DFT results

According to DFT-r2SCAN, a (110) slab of ZnScLa2 (P4mm) (7.5 Å film) has a DOS near EF (about ±0.2 eV) of 1.159 states/eV per atom.